Simulation summary

tetragonal BaTiO$_3$ in P4mm, no. 99 by DFT (PBEsol) (remark: doubtful) -> minimum distance from Ti to any other atom 1.837 Å